DFT results

Within r2SCAN, F6 In1 Rb1 Zr1 (P-31c) is found to have a mean Bader charge (Rb) of 0.92 e, a mean Bader charge (In) of 0.96 e, a mean Bader charge (Zr) of 2.86 e and a mean Bader charge (F) of -0.79 e.
At3 Fr1 Sr1 (Cmcm) was studied in r2SCAN+rVV10, where its mean Bader charge (Fr) equals 0.80 e, its mean Bader charge (Sr) equals 1.51 e and its mean Bader charge (At) equals -0.77 e.
Se8 Ta1 Ti3 (R-3m) was studied in r2SCAN+rVV10, where its mean Bader charge (Ti) equals 1.68 e, its mean Bader charge (Ta) equals 1.85 e and its mean Bader charge (Se) equals -0.86 e.
Eu (Cmme) was studied in r2SCAN, where its mean Bader charge (Eu) equals 0.00 e.
Within r2SCAN, Ca4Pd2Al3 (C2/m) is found to have a mean Bader charge (Ca) of 1.26 e, a mean Bader charge (Pd) of -2.54 e and a mean Bader charge (Al) of 0.01 e.
Within r2SCAN, LiAcPt2Si2 (P-3m1) is found to have a mean Bader charge (Li) of 0.85 e, a mean Bader charge (Ac) of 1.71 e, a mean Bader charge (Pt) of -1.60 e and a mean Bader charge (Si) of 0.32 e.
Br1 Cu3 Se2 (Cc) was studied in r2SCAN, where its mean Bader charge (Cu) equals 0.53 e, its mean Bader charge (Se) equals -0.54 e and its mean Bader charge (Br) equals -0.50 e.
Within r2SCAN, Al12 Ru1 (Im-3) is found to have a mean Bader charge (Ru) of -5.14 e and a mean Bader charge (Al) of 0.43 e.
Within r2SCAN+rVV10, C18H36I20N4 (P-1) is found to have a mean Bader charge (C) of 0.21 e, a mean Bader charge (H) of 0.06 e, a mean Bader charge (N) of -1.03 e and a mean Bader charge (I) of -0.09 e.
Within r2SCAN, Fe1 La6 Sn2 (P-62m) is found to have a mean Bader charge (La) of 0.90 e, a mean Bader charge (Fe) of -1.60 e and a mean Bader charge (Sn) of -1.91 e.
P2 Si1 Sr1 (C2/c) was studied in r2SCAN, where its mean Bader charge (Sr) equals 1.48 e, its mean Bader charge (Si) equals 2.10 e and its mean Bader charge (P) equals -1.79 e.
La2ScRhO6 (P21/c) was studied in r2SCAN, where its mean Bader charge (La) equals 2.14 e, its mean Bader charge (Sc) equals 2.04 e, its mean Bader charge (Rh) equals 1.35 e and its mean Bader charge (O) equals -1.28 e.